## Mn3Fe3Sb2P (P-6)
r2SCAN results
remark: doubtful: the cell and its end members may not have kept one structure
excess enthalpy over a mechanical mixture of P6̄2m MnFeP and P6̄2m MnFeSb: 17.82 meV per atom